| Compound | Symmetry | Case | Theory | Result |
|---|---|---|---|---|
| LiTl3Lu2Cd3Zn3Mn2S13 | P3m1 | - | HSE06 hybrid DFT | theoretical energy gap 2.08 eV |
| Mn₅PtRh₄ | R3̄m | (101̄1) facet | r2SCAN meta-GGA | surface formation energy 2.29 J m-2 |